Simulation summary

Within r²SCAN+U, Cs2TlNiOF5 (I4mm, tetragonal) is found to have an electron effective mass for density of states calculations of 0.65 m₀, an electron effective density of states (Nc) at 300 K of 1.3e+19 cm^-3, an energy separation to the next conduction band of the same spin of 0.92 eV, an effective hole mass of 2.8 m₀, a density-of-states mass md* for holes of 11 m₀ and a hole effective density of states (Nv) at 300 K of 8.9e+20 cm^-3.
RbPaS3 (Pm-3m, cubic) was studied in r²SCAN+rVV10, where its electron effective mass for density of states calculations equals 9.4 m₀, its electron effective density of states (Nc) at 300 K equals 7.3e+20 cm^-3, its energy of the next conduction band above the lowest one equals 0.00 eV, its effective hole mass equals 0.63 m₀, its density-of-states mass md* for holes equals 3.2 m₀ and its hole effective density of states (Nv) at 300 K equals 1.5e+20 cm^-3.
Within r2SCAN, Ba3CaGe2O8 (P-3m1, trigonal) is found to have an electron effective mass for density of states calculations of 0.42 m₀, an electron effective density of states (Nc) at 300 K of 6.8e+18 cm^-3, an energy of the next conduction band above the lowest one of 0.64 eV, an effective hole mass of 7.3 m₀, a density-of-states mass md* for holes of 10 m₀ and a hole effective density of states (Nv) at 300 K of 8.4e+20 cm^-3.
Within r²SCAN+rVV10, KLaSiTe4 (P21, monoclinic) is found to have an electron effective mass for density of states calculations of 2.4 m₀, an electron effective density of states (Nc) at 300 K of 9.4e+19 cm^-3, an energy of the next conduction band above the lowest one of 0.19 eV, an effective hole mass of 0.65 m₀, a density-of-states mass md* for holes of 1.4 m₀ and a hole effective density of states (Nv) at 300 K of 4.2e+19 cm^-3.
C6H5ClIN (P212121, orthorhombic) was studied in r²SCAN+rVV10, where its electron effective mass for density of states calculations equals 6.9 m₀, its electron effective density of states (Nc) at 300 K equals 4.6e+20 cm^-3, its energy of the next conduction band above the lowest one equals 0.00 eV, its effective hole mass equals 5.6 m₀, its density-of-states mass md* for holes equals 7.8 m₀ and its hole effective density of states (Nv) at 300 K equals 5.4e+20 cm^-3.
CuAuIn2S4 (Fmm2) was studied in r2SCAN, where its electron effective mass for density of states calculations equals 0.24 m₀, its electron effective density of states (Nc) at 300 K equals 2.9e+18 cm^-3, its energy of the next conduction band above the lowest one equals 1.57 eV, its effective hole mass equals 1.9 m₀, its density-of-states mass md* for holes equals 2.5 m₀ and its hole effective density of states (Nv) at 300 K equals 9.9e+19 cm^-3.
Within r2SCAN, CdGeAsP (Cc, monoclinic) is found to have an electron effective mass for density of states calculations of 0.062 m₀, an electron effective density of states (Nc) at 300 K of 3.9e+17 cm^-3, an energy of the next conduction band above the lowest one of 0.79 eV, an effective hole mass of 0.25 m₀, a density-of-states mass md* for holes of 0.29 m₀ and a hole effective density of states (Nv) at 300 K of 4e+18 cm^-3.
Within r2SCAN, CsLu2F8 (Cmmm, orthorhombic) is found to have an electron effective mass for density of states calculations of 14 m₀, an electron effective density of states (Nc) at 300 K of 1.4e+21 cm^-3, an effective hole mass of 8.9 m₀, a density-of-states mass md* for holes of 9.3 m₀, a hole effective density of states (Nv) at 300 K of 7.2e+20 cm^-3 and a ΔE to next VB (same spin) of 0.00 eV.
Within r2SCAN, Zn2(SO3)(SO4) (P-1, triclinic) is found to have an electron effective mass for density of states calculations of 0.91 m₀, an electron effective density of states (Nc) at 300 K of 2.2e+19 cm^-3, an energy of the next conduction band above the lowest one of 1.09 eV, an effective hole mass of 12 m₀, a density-of-states mass md* for holes of 12 m₀ and a hole effective density of states (Nv) at 300 K of 1e+21 cm^-3.
Within r2SCAN, Cu2Te2O5Br2 (P-4, tetragonal) is found to have an electron effective mass for density of states calculations of 11 m₀, an electron effective density of states (Nc) at 300 K of 9.1e+20 cm^-3, an energy separation to the next conduction band of the same spin of 0.00 eV, an effective hole mass of 3.4 m₀, a density-of-states mass md* for holes of 3.2 m₀ and a hole effective density of states (Nv) at 300 K of 1.5e+20 cm^-3.
Within r2SCAN, Rb2CmTe3O12 (C2/m, monoclinic) is found to have an electron effective mass for density of states calculations of 8.0 m₀, an electron effective density of states (Nc) at 300 K of 5.7e+20 cm^-3, an energy separation to the next conduction band of the same spin of 1.34 eV, an effective hole mass of 17 m₀, a density-of-states mass md* for holes of 11 m₀ and a hole effective density of states (Nv) at 300 K of 9.4e+20 cm^-3.
Within r²SCAN+rVV10, AuGaBrCl3 (P1, triclinic) is found to have an electron effective mass for density of states calculations of 0.53 m₀, an electron effective density of states (Nc) at 300 K of 9.6e+18 cm^-3, an energy of the next conduction band above the lowest one of 1.13 eV, an effective hole mass of 1.2 m₀, a density-of-states mass md* for holes of 2.1 m₀ and a hole effective density of states (Nv) at 300 K of 7.6e+19 cm^-3.
Rb2BiWO4(PO4) (Ibca, orthorhombic) was studied in r2SCAN, where its electron effective mass for density of states calculations equals 2.9 m₀, its electron effective density of states (Nc) at 300 K equals 1.3e+20 cm^-3, its energy of the next conduction band above the lowest one equals 0.05 eV, its effective hole mass equals 2.2 m₀, its density-of-states mass md* for holes equals 7.7 m₀ and its hole effective density of states (Nv) at 300 K equals 5.3e+20 cm^-3.
C7H6BrCl (Pna21, orthorhombic) was studied in r²SCAN+rVV10, where its electron effective mass for density of states calculations equals 7.7 m₀, its electron effective density of states (Nc) at 300 K equals 5.4e+20 cm^-3, its energy of the next conduction band above the lowest one equals 0.00 eV, its effective hole mass equals 1.6 m₀, its density-of-states mass md* for holes equals 3.7 m₀ and its hole effective density of states (Nv) at 300 K equals 1.8e+20 cm^-3.
Mg14NiFeO16 (Pmmm, orthorhombic) was studied in r²SCAN+U, where its electron effective mass for density of states calculations equals 20 m₀, its electron effective density of states (Nc) at 300 K equals 2.3e+21 cm^-3, its energy separation to the next conduction band of the same spin equals 0.03 eV, its density-of-states mass md* for holes equals 19 m₀, its hole effective density of states (Nv) at 300 K equals 2e+21 cm^-3 and its ΔE to next VB (same spin) equals 0.86 eV.
GeSb4S7 (P21/m, monoclinic) was studied in r²SCAN+rVV10, where its electron effective mass for density of states calculations equals 0.59 m₀, its electron effective density of states (Nc) at 300 K equals 1.2e+19 cm^-3, its energy of the next conduction band above the lowest one equals 0.19 eV, its effective hole mass equals 1.4 m₀, its density-of-states mass md* for holes equals 1.7 m₀ and its hole effective density of states (Nv) at 300 K equals 5.7e+19 cm^-3.
Within r²SCAN+rVV10, Rb3Ho3HfS8 (R-3m, rhombohedral) is found to have an electron effective mass for density of states calculations of 0.64 m₀, an electron effective density of states (Nc) at 300 K of 1.3e+19 cm^-3, an energy of the next conduction band above the lowest one of 0.24 eV, an effective hole mass of 0.85 m₀, a density-of-states mass md* for holes of 2.0 m₀ and a hole effective density of states (Nv) at 300 K of 7.2e+19 cm^-3.
NbOTe4Cl4 (P-1, triclinic) was studied in r²SCAN+rVV10, where its electron effective mass for density of states calculations equals 1.3 m₀, its electron effective density of states (Nc) at 300 K equals 3.8e+19 cm^-3, its energy of the next conduction band above the lowest one equals 0.02 eV, its effective hole mass equals 4.8 m₀, its density-of-states mass md* for holes equals 5.9 m₀ and its hole effective density of states (Nv) at 300 K equals 3.6e+20 cm^-3.
Within r²SCAN+rVV10, KSnBrF2 (P21/m, monoclinic) is found to have an electron effective mass for density of states calculations of 0.97 m₀, an electron effective density of states (Nc) at 300 K of 2.4e+19 cm^-3, an energy of the next conduction band above the lowest one of 0.48 eV, an effective hole mass of 2.5 m₀, a density-of-states mass md* for holes of 4.9 m₀ and a hole effective density of states (Nv) at 300 K of 2.7e+20 cm^-3.
RbTmMo2O8 (C2/c, monoclinic) was studied in r2SCAN, where its electron effective mass for density of states calculations equals 5.0 m₀, its electron effective density of states (Nc) at 300 K equals 2.8e+20 cm^-3, its energy of the next conduction band above the lowest one equals 0.13 eV, its effective hole mass equals 4.6 m₀, its density-of-states mass md* for holes equals 7.2 m₀ and its hole effective density of states (Nv) at 300 K equals 4.8e+20 cm^-3.
Within r2SCAN, LuGaF6 (Fm-3m) is found to have an electron effective mass for density of states calculations of 0.56 m₀, an electron effective density of states (Nc) at 300 K of 1.1e+19 cm^-3, an energy of the next conduction band above the lowest one of 2.50 eV, an effective hole mass of 7.9 m₀, a density-of-states mass md* for holes of 32 m₀ and a hole effective density of states (Nv) at 300 K of 4.6e+21 cm^-3.
Within r²SCAN+U, KFe4(PO4)3 (P21/c, monoclinic) is found to have an electron effective mass for density of states calculations of 6.8 m₀, an electron effective density of states (Nc) at 300 K of 4.4e+20 cm^-3, an energy separation to the next conduction band of the same spin of 0.00 eV, a separation between Ec↑ and Ec↓ of 0.17 eV, a density-of-states mass md* for holes of 14 m₀ and a hole effective density of states (Nv) at 300 K of 1.4e+21 cm^-3.
RbNaCN2 (P2/c) was studied in r2SCAN, where its electron effective mass for density of states calculations equals 0.67 m₀, its electron effective density of states (Nc) at 300 K equals 1.4e+19 cm^-3, its energy of the next conduction band above the lowest one equals 0.81 eV, its effective hole mass equals 3.0 m₀, its density-of-states mass md* for holes equals 3.3 m₀ and its hole effective density of states (Nv) at 300 K equals 1.5e+20 cm^-3.
CeNiBr6 (P-31m) was studied in r²SCAN+U+rVV10, where its electron effective mass for density of states calculations equals 38 m₀, its electron effective density of states (Nc) at 300 K equals 5.8e+21 cm^-3, its energy separation to the next conduction band of the same spin equals 0.00 eV, its effective hole mass equals 2.0 m₀, its density-of-states mass md* for holes equals 2.8 m₀ and its hole effective density of states (Nv) at 300 K equals 1.2e+20 cm^-3.